HSE06 predicts that ScAl4P5 (space group I-4) (on the lattice of ScAl4As5) has a theoretical E_gap of 2.57 eV.
rVV10 gives Hf4C2SbTe (space group P-6m2) a theoretical E_gap of 0.00 eV.
HSE06 gives Bi2O2S (bismuth oxysulfide) (space group Pnnm) (+1% [001] uniaxial strain, lateral dimensions fixed) a theoretical E_gap of 1.62 eV.
RS-DDH gives CaWO4 (calcium tungstate) (space group I4_1/a) ((001) in-plane biaxial strain of +1.5%) a theoretical E_gap of 6.73 eV.
HSE06 predicts that L10 IrNb ((110) in-plane biaxial strain of +0.8%) has a theoretical E_gap of 0.00 eV. Measurements on unstrained IrNb (phase not stated) find a band gap of 0 eV (a metal, no gap).
DSH gives Ga3InTe3Se (space group P3m1) ((0001) in-plane biaxial strain of -1.5%) a theoretical E_gap of 1.51 eV.
HSE06 gives Sn4SrSe2S3 (space group Immm) a theoretical E_gap of 0.46 eV.
GLLB-SC predicts that stannite copper zinc germanium sulfide (space group I-42m) ((001) in-plane biaxial strain of -1%) has a theoretical E_gap of 1.64 eV. Experimentally, unstrained Cu2ZnGeS4 (stannite, I-42m) has a band gap of 2.25 eV (300 K, direct).
evGW0@r²SCAN predicts that SnGe2Se6 (space group C2/c) has a theoretical E_gap of 2.47 eV.
r²SCAN gives IrTaSi (space group F-43m) a theoretical E_gap of 1.00 eV.
HSE06 predicts that MnCd2S3 (space group P6_3mc) (in the unit cell of Cd2ZnS3) has a theoretical E_gap of 1.96 eV.
MS0 gives Sc3Si5 (space group P-62m) a theoretical E_gap of 0.00 eV.
HSE06 predicts that TlAlMo2O8 (thallium aluminum molybdate) (space group P-3m1) has a theoretical E_gap of 5.25 eV.
r²SCAN predicts that ZnAuSc2Si2 (space group P-6m2) has a theoretical E_gap of 0.00 eV.
HSE06 gives GaAgHf (space group P-6m2) (in the unit cell of HfAgSi) a theoretical E_gap of 0.00 eV.
MN15 gives GaAuMg2Se4 (space group I-42m) (external pressure of 8 GPa) a theoretical E_gap of 3.74 eV.
AM05 predicts that AlGaB2N4 (space group R3m) (external pressure of 3 GPa) has a theoretical E_gap of 2.60 eV.
r²SCAN gives scheelite-type hafnium germanate ((001) in-plane biaxial strain of +1.2%) a theoretical E_gap of 4.86 eV.
BLYP gives ZrHfTiO (space group Immm) a theoretical E_gap of 0.00 eV.
HISS predicts that Zn4AuCuLa2Ge2 (space group Amm2) has a theoretical E_gap of 0.00 eV.
mBEEF predicts that ZrCu2Zn (space group Fm-3m) has a theoretical E_gap of 0.00 eV.
SG4 predicts that Mg5S4Te (space group I-4m2) ((001) in-plane biaxial strain of +2%) has a theoretical E_gap of 1.76 eV.
HSE06 gives Ir3NiSc4 (space group I4/mmm) a theoretical E_gap of 0.00 eV.
PBEsol gives GaIn2Ge3 (space group Pm) a theoretical E_gap of 0.00 eV.